Calculated properties

Formula  Space group  Method  Ce spin magnetic moment ms [μ_B]
Ce1 Sn3  Pm-3m  rVV10  0.77